Calculated properties

Formula  Space group  Functional  Remark  Highest optical phonon frequency at Γ [cm-1]
lead niobium tin oxide Pb<sub>2</sub>NbSnO<sub>6</sub>  Fm-3m, cubic  MACE-MPA-0 (machine-learned potential)  without LO-TO splitting  579